Calculated properties

Calculations on off-center C on Al's site in Al3Ni in Pnma (the 8d Al site) with r²SCAN + defect scattering theory (remark: not checked against measurements; another form has nearly the same energy) yield a Δρ0,avg/c in the dilute limit of 33.7 μΩ cm per at.%, a specific residual resistivity along the a axis (dilute limit) of 35.2 μΩ cm per at.%, a dilute-limit defect resistivity per at.% for current along b of 28.0 μΩ cm per at.% and a c-axis residual resistivity per atomic percent in the dilute limit of 38.0 μΩ cm per at.%. With r²SCAN, we obtain for an O atom (bonded to 3 Ga; to 1 In and 3 Ga without the defect; 2.57 Å from the defect) at interstitial H (charge -1; as H on metal; nearest metals In at 1.8 Å, In at 2.0 Å, Ga at 2.7 Å, Ga at 2.9 Å and Ga at 3.0 Å) in amorphous In-Ga oxide (In:Ga = 1:2) (remark: not checked against measurements; a learned potential made the glass; usually not the lowest form at this charge; without the cell's charged background, about 0.2 eV higher per unit of positive charge; with the core hole its sign may differ) an initial-state contribution to the O 1s binding energy shift from the average over O atoms in the defect-free film of 0.57 eV and an initial-state O 1s core-level binding energy shift relative to the same atom in the defect-free structure of -0.08 eV. Calculations on the etch step (*N)2(*NH)Ge(NH2) + HF(g) + H2O(g) → (*N)2(*NH)GeF + H2O(g) + NH3(g) (HF replacing NH2, with H2O as the proton's relay; Ge in place of the reacting Si atom) on (0001) surface of β-Si3N4 terminated by NH2 (6.0 nm⁻²) and NH (6.0 nm⁻²) (simulation box with 1.50 nm² in-plane area) with HSE06-D3(BJ)//r²SCAN+rVV10 with a CCSD(T) cluster correction (remark: not checked against measurements) yield an E(slab with both reactants co-adsorbed) − E(slab) − ΣE(isolated molecules) of -1.38 eV. Calculations on an O vacancy with added H near the interface of SiO2 on the polar faces of 4H-SiC (2.6 Å from interface 1 on the amorphous SiO2 side, Si-face (0001) 4H-SiC/SiO2 interface) with r²SCAN (remark: one site in one model; the passivant doesn't stay bonded at the defect; not checked against measurements) yield a binding energy (positive if bound) relative to interstitial H 4.1 Å into the amorphous SiO2 (Fermi level at the VBM of 4H-SiC) of 0.50 eV, a binding energy (positive if bound) relative to interstitial H 4.1 Å into the amorphous SiO2 (Fermi level at mid-gap of 4H-SiC) of 1.41 eV and a binding energy (positive if bound) relative to interstitial H 4.1 Å into the amorphous SiO2 (Fermi level at the CBM of 4H-SiC) of 1.77 eV. With r²SCAN molecular dynamics, we obtain for one impact of a neutral 50 eV Ne atom on HfO2(-111) (monoclinic, clean surface) (normal incidence, aimed 0.1 Å from the highest Hf atom, on a line passing 1.69 Å from O at the top and 0.10 Å from Hf 0.9 Å below the top, slab at 0 K) (remark: not checked against measurements; the pseudopotentials make the closest collision's repulsion too high; the total energy wasn't well conserved; one trajectory, not a mean) a kinetic energy of the reflected neon atom of 32.31 eV and an E_f/Ei of the scattered Ne of 64.6 %. With binary-encounter-Bethe (BEB) theory on Hartree-Fock orbitals with an ωB97M-V threshold, we obtain for gaseous ZrCl3(OtBu) (name: (tert-butoxo)trichlorozirconium) (remark: not checked against measurements) a total electron-impact ionization cross section at 12 eV of 0.223 Å² and a total electron-impact ionization cross section at 15 eV of 2.04 Å². Calculations on the etch step *NbO + *F → NbOF(g) (the Nb is an adatom, and takes F from the terrace) on Nb(110) with 0.8 F per nm² on its terrace (1.23 nm² cell) with rev-vdW-DF2//r²SCAN+rVV10 (remark: not checked against measurements; a higher saddle may lie on the way; its electronic state is in doubt) yield an activation energy of 0.32 eV. With HSE06 ΔSCF on r²SCAN+rVV10 geometries, we obtain for a Si atom (in C5H16NSi2; bonded to N and 2 C, and to N of the surface) of reacted SiMe3(NHSiMe3) (split into C5H16NSi2 (on Al and N) and CH3 (on Al)) on bare AlN(10-10) (coverage 0.59 per nm²) (remark: its lab check passed, but had no case like this; other products may be lower) a Si 2p3/2 core-level binding energy (CLBE, from the surface's pre-adsorption vacuum level, aligned to one measured peak) of 106.27 eV. With r²SCAN, we obtain for a defect pair of an oxygen monovacancy and a nitrogen substitutional on oxygen in hafnon (HfSiO4) (lowest-energy configuration for each charge state) (remark: the supercell may bias an open shell's anisotropy; not checked against measurements) a lowest eigenvalue of the elastic dipole tensor in charge state +2, with the Fermi level at the VBM (positive for lattice expansion) of -3.9 eV, an intermediate principal component of the defect elastic dipole in charge state +2, Fermi energy at the valence-band maximum, positive for a defect that expands the host of 3.7 eV and a maximum eigenvalue of the elastic dipole tensor Pij for q = +2 and EF = E_VBM (positive = expansive) of 17.9 eV. Calculations on an O atom (bonded to 4 Ga; to 3 Ga without the defect; 3.55 Å from the defect) at interstitial H (charge -1; as a hydroxyl; nearest metals Ga at 2.4 Å, Ga at 2.6 Å, Ga at 2.7 Å, Ga at 2.7 Å and Ga at 2.8 Å) in amorphous In-Ga oxide (In:Ga = 1:5) with r²SCAN (remark: such values missed their lab check; a learned potential made the glass; metals trap two of the electrons, and in HSE06 such forms are almost never as stable as charge +1) yield a ¹⁷O quadrupole coupling C_Q (eQV_zz/h) of -2.66 MHz and an EFG asymmetry parameter η of 0.81. Calculations on gaseous Al(NEtMe)2 (name: bis(ethylmethylamido)aluminium) with binary-encounter-Bethe (BEB) theory on G0W0 levels//ωB97X-D3(BJ) (remark: not checked against measurements) yield an energy of the electron-impact ionisation cross-section maximum of 70 eV. Calculations on the reaction SiH3CH3(g) → SiH2CH3* + H* (dissociative adsorption) at the two atoms of one dimer (bare Ge and bare Ge) on clean Si(001)-2×1, with its top two layers of Ge (2.36 nm² cell) with transition-state theory on rev-vdW-DF2//r²SCAN+rVV10 (remark: r2SCAN+rVV10 missed its lab check on barriers; a lower path may exist) yield a log10(k/s⁻¹) from the adsorbed state at 800 °C of 8.8 and a log10(k/s⁻¹) from the adsorbed state at 1000 °C of 9.4. Calculations on gaseous TeF6 (name: tellurium hexafluoride) with binary-encounter-Bethe (BEB) theory on G0W0 levels//ωB97X-D3(BJ) (remark: not checked against measurements) yield a total electron-impact ionization cross section at 500 eV of 6.13 Å² and a total electron-impact ionization cross section at 1000 eV of 3.93 Å². Calculations on O at a vacancy trap on the C sublattice of NbC (niobium carbide) in Fm-3m (O uptake from H2O with H2 evolution, at a site bordered by 6 Nb, counting the cost of creating the vacancy by moving one C to its elemental phase) with r²SCAN+rVV10 on rescaled r²SCAN geometries (remark: not checked against measurements; the defect's cell may have distorted, which slightly raises its energy) yield a solution energy without ZPE correction of -0.62 eV and a zero-point-corrected dissolution energy (zero-point term from r²SCAN) of -0.87 eV. Calculations on the reaction CH3CH(CH3)OH* → CH3CH(CH2)OH* + H* on Mo(110) precovered with 8.0 Cl per nm² (1.12 nm² cell) with harmonic transition-state theory on optB88-vdW//rev-vdW-DF2 (remark: the same calculation in rev-vdW-DF2 missed its lab check on clean surfaces' barriers; the layer rearranges into a higher form than its reference, and a lower one may exist; the barrier may be too high, as the path starts above the reactants' lowest state; may be too fast, as any rise to the separated fragments isn't counted) yield a log₁₀ of the forward rate constant kf (s⁻¹) at 200 °C of -4.8, a log₁₀ of the forward rate constant kf (s⁻¹) at 300 °C of -1.8 and a log₁₀ of the forward rate constant kf (s⁻¹) at 400 °C of 0.3. With r²SCAN, we obtain for the recoil ejection of SiCl from the surface of alpha-cristobalite SiO2 (101) (chlorine coverage: 4.9 atoms/nm²) (COM kick to SiCl along the outward normal, 3 Si-O bonds to slab, group's Si at depth 1.88 Å from topmost atom, A_cell = 1.63 nm², T = 0 K) a mean length of its Si-O bonds to the surface before the kick of 1.61 Å, a Si-Cl bond distance internal to the group, pre-kick of 2.01 Å, a total Bader charge of the group before recoil of 2.42 e, an initial Bader charge of the Si recoil atom of 3.17 e and an average net atomic charge (Bader) per O atom bonded to it before the recoil is applied of -1.62 e. Calculations on SnSSe over ZrSe2 (Se, Sn and S planes from the bottom up) under AbC AbC-to-AbC BcA sliding (sites labeled bottom to top, uppercase for anions and lowercase for cations, strained to the same lattice parameter) with optB86b-vdW (remark: not checked against measurements; sensitive to the choice of valence shells) yield an E_bind in the AbC AbC stacking of 22.19 meV/Å², an energy barrier for sliding out of AbC AbC stacking of 26.65 meV per unit cell, a sliding barrier per area out of AbC AbC stacking of 2.180 meV/Å², a ΔE_slide out of AbC BcA stacking of 6.58 meV per unit cell and a peak shear stress τ_max, sliding from the AbC AbC stacking of 418 MPa. Calculations on Zr–O bond cleavage in Zr(OH)3-OZr(OH)3 (a cluster model of ZrO2) by HF2⁻ in aqueous solution (4 added explicit waters, c(etchant) = 1 mol/L, via initial addition of the new group to the metal) with ωB97M-V/SMD//B3LYP-D4 (remark: this method missed its lab check; includes the metal's uptake of water; the metal may hold too few waters; forms with a further bridge, which can be much lower, were left out) yield a product complex (PC) electronic energy relative to infinitely separated reactants of -210.0 kJ/mol. Calculations on C trapped at a vacancy of Zr in ZrB2 in P6/mmm (C next to 3 B, host B displaced off the lattice sites, including the vacancy's formation, C taken from diamond, removed Zr referred to the pure element) with RPBE on rescaled r²SCAN geometries (remark: not checked against measurements) yield a solution energy without ZPE correction of 8.19 eV. With r²SCAN, we obtain for an In atom (bonded to 6 O; 3.12 Å from the defect) at an O vacancy with one H 4.2 Å away (charge -1; as H on metal; the missing O was bonded to 2 In and 2 Zn; the metals nearest to the vacant site are In at 1.6 Å, Zn at 2.0 Å, Zn at 2.5 Å, In at 3.1 Å and Zn at 3.3 Å) in amorphous In-Zn oxide (In:Zn = 1:2) (remark: such values missed their lab check, which had only other elements; a learned potential made the glass; it may ionize in a larger cell; metals trap two of the electrons, and in HSE06 such forms are almost never as stable as charge +1) an indium-115 quadrupolar coupling C_Q of 168 MHz and an EFG asymmetry parameter η of 0.49. Calculations on a defect pair of a tungsten substitutional on hafnium and a carbon substitutional on oxygen in HfZrO4 (hafnium zirconium oxide) in Pc (polar orthorhombic phase, Hf and Zr in alternate (001) planes, charge -1, spin 1/2, on the O site with 1 Hf and 2 Zr at a mean 2.11 Å, about C1 symmetry, nucleus: W with 1 C at 1.79 Å and 5 O at 2.02 to 2.35 Å, part of the defect and with the most spin) with HSE06 (remark: transition-metal guests' couplings missed their lab check; much of the isotropic part may be the PAW potential's error; the PAW potential made test molecules' isotropic parts too large; the orbital term is left out, and may be large; the isotropic part lacks core polarization; in a test radical the isotropic part was over 25% off the all-electron value) yield a ¹⁸³W hyperfine tensor principal value of smallest magnitude of -146 MHz, a tungsten-183 principal hyperfine parameter (middle by magnitude) of -157 MHz and a largest-magnitude principal value of the ¹⁸³W hyperfine tensor of -238 MHz. Calculations on a layer of atomic N on the Al/Ir-terminated IrAl(110) surface (5.9 N atoms/nm²) with r²SCAN+rVV10 on rescaled rev-vdW-DF2 geometries (remark: the same calculation in rev-vdW-DF2 missed its lab check on pure metals; the layer reconstructs the surface, and other reconstructions may be lower; metastable, as a structure with two adatoms bonded lies lower) yield a mean E_ads per N from NH3(g) with release of 3/2 H2(g), negative for exothermic adsorption of 1.31 eV. Calculations on one N2 molecule in amorphous La2Si2O7 with PBE0-D3(BJ) on r²SCAN+rVV10 geometries (remark: not checked against measurements; a learned potential made the glass; in some cells a lower site may be missing) yield an incorporation energy at the lowest-energy site (relative to the isolated gas species, negative if bound, median of 5 supercells) of 0.26 eV. With r²SCAN, we obtain for O_i diffusion in ZrC (zirconium carbide) in Fm-3m (kick-out ground state O_C, highest-energy saddle point of three-dimensional diffusion, 1 C nearest neighbours) a net Bader charge of oxygen of -1.34 e and an O Bader volume of 8.8 Å^3.